compound & case & functional & remark & result \\
\hline
silicon (100)-(2×1) with a single hydrogen on each dimer atom & etch step (*Ge)2(*SiH)SiF + HF(g) → (*Ge)2SiF2 + *SiH2 (HF breaking the Si-Si dimer bond; Ge in place of two of the site's Si neighbours), 1.18 nm² surface cell & r²SCAN+rVV10 & not checked against measurements & adsorption energy before reaction (negative if bound) -0.37 eV; reaction energy (from the separated reactants to the product) -1.59 eV \\
a-SiO2 with free OH at 1.4 per nm² & ligand transfer O* + SF4 → O-SF3* + F*, which hands F to a top Si atom (originally bonded to 4 O), 1.45 nm² surface cell & RPBE//r²SCAN+rVV10 & not checked against measurements; one patch of a glass that a learned potential made; the site is in a strained three-membered ring; the surface is metastable, as it has a lower form & adsorption energy before reaction (negative if bound) 0.18 eV \\
hydrogen-passivated Si0.5Ge0.5(100)-2×1 surface with a single H bonded to every dimer atom & etch step (*Ge)(*Si)Si(OH)2 + H2O(g) → (*Si)Si(OH)3 + *GeH (H2O breaking the Si-Ge back bond; once the site has reacted with 1 H2O), at the Si that starts bonded to O at 1.64, O at 1.65, Si at 2.36 and Ge at 2.40 Å, whose 2.40 Å bond breaks, 1.22 nm² cell & HSE06-D3(BJ)//r²SCAN+rVV10 & not checked against measurements; one random arrangement of the alloy & adsorption energy before reaction (negative if bound) -0.47 eV; reaction energy (from the separated reactants to the product) -0.53 eV \\